| formula | symmetry | functional | result |
|---|---|---|---|
| SnCsSbF<sub>6</sub> | P3 | r²SCAN | calculated direct gap E<sub>g</sub>^dir 5.19 eV; calculated E<sub>gap</sub> with SO coupling 4.57 eV |
| BiRb<sub>3</sub>O<sub>3</sub> | P2<sub>1</sub>3 | r²SCAN shifted to the HSE06 gap | threshold energy for direct absorption of 10 per micrometer 4.37 eV; coefficient of direct absorption for 589 nm light 0.00 per μm; ideal PCE at 0.5 μm absorber thickness (direct transitions only) 0.0 % |
| Sn<sub>3</sub>ZnIr<sub>2</sub>Ba<sub>2</sub> | Cm | r²SCAN | calculated E<sub>gap</sub> with SO coupling 0.00 eV |
| SrAg2AlSe4 | I222 | r²SCAN+rVV10 | mean ε2 over 800–2500 nm (interband only, no Drude term) 5.8 |
| TiAg<sub>2</sub>CaF<sub>8</sub> | P2/m | r²SCAN shifted to the HSE06 gap | refractive index n at 34° from [100] (λ = 589 nm) 1.62; b-axis refractive index at 589 nm 1.64; refractive index (589 nm, 37° from c) 1.72 |
| SrPd4Ge | C2/m | r²SCAN | Im ε<sub>inter</sub> at ħω = 0.5 eV 59; Im ε<sub>inter</sub> at ħω = 0.75 eV 41; Im ε<sub>inter</sub> at ħω = 1 eV 37; Im ε<sub>inter</sub> at ħω = 1.25 eV 28; Im ε<sub>inter</sub> at ħω = 1.5 eV 20; Im ε<sub>inter</sub> at ħω = 2 eV 14 |
| Y<sub>5</sub>Te<sub>6</sub> | C2/m | r²SCAN+rVV10 | partial DOS of Y 4d states at E<sub>F</sub> per eV and Y atom 0.81; partial DOS of Te 5s states at E<sub>F</sub> per eV and Te atom 0.004; partial DOS of Te 5p states at E<sub>F</sub> per eV and Te atom 0.082 |
| Mn<sub>2</sub>CuCaBa<sub>2</sub>F<sub>14</sub> | C2/c | r²SCAN+U | mean atoms-in-molecules (AIM) charge on Ba 1.77 e; mean atoms-in-molecules (AIM) charge on Ca 1.71 e; mean atoms-in-molecules (AIM) charge on Cu 1.43 e; mean atoms-in-molecules (AIM) charge on Mn 2.03 e; mean atoms-in-molecules (AIM) charge on F -0.77 e |
| PtIr<sub>7</sub>Rh<sub>2</sub> | P-1 | r²SCAN | unscreened Drude plasma frequency ħω_p 7.94 eV; lowest principal unscreened plasma frequency 7.40 eV; localised surface plasmon Q factor (−ε<sub>1</sub>/ε<sub>2</sub>) for 633 nm light 0.74; solar absorptance at zero transmittance 19 %; visible transmittance T<sub>vis</sub> at a film thickness of 10 nm 9 %; bandwidth of hyperbolic dispersion 0.00 eV |
| Al<sub>7</sub>CoBi<sub>4</sub>O<sub>18</sub> | P2 | r²SCAN+U | CBM effective mass 1.40 m₀ |
| CdCu<sub>2</sub>Ca<sub>5</sub> | I4/mcm | r²SCAN | bulk elastic modulus 31 GPa |
| Co<sub>2</sub>Hf<sub>2</sub>Sc<sub>3</sub> | C2/m | r²SCAN | ħω_p 2.10 eV; root-mean-square Fermi velocity 2.05 ×10⁵ m/s; product of resistivity and mean free path 24.9 ×10⁻¹⁶ Ω m²; ω<sub>p</sub>,min 1.55 eV; Drude plasma energy (maximum over directions) 2.56 eV; ρλ product along the best axis 17.6 ×10⁻¹⁶ Ω m² |
| AuCd<sub>2</sub>Na<sub>3</sub>O<sub>6</sub> | C2/m | r²SCAN | mean Bader atomic volume of sodium 8.1 Å³; mean Bader atomic volume of cadmium 14.7 Å³; mean Bader atomic volume of gold 12.3 Å³; mean Bader atomic volume of oxygen 14.0 Å³ |
| RbAlF<sub>4</sub> (rubidium tetrafluoroaluminate) | Pmmn | r²SCAN | convex hull distance ΔE<sub>hull</sub> 0.0 meV/atom; cohesive energy (E<sub>coh</sub>) 4.96 eV atom⁻¹; crystallographic density D<sub>x</sub> 3.82 g/cm^3 |
| La4Ni2Pd5 | P2/m | r²SCAN | worst-axis resistivity scaling figure of merit ρ<sub>0</sub> × λ 26.7 ×10⁻¹⁶ Ω m² |
| Ba<sub>2</sub>HTeF | I-4m2 | r²SCAN+rVV10 | mean Bader atomic volume of barium 26.7 Å³; mean Bader atomic volume of hydrogen 13.0 Å³; mean Bader atomic volume of tellurium 49.8 Å³; mean Bader atomic volume of fluorine 15.4 Å³ |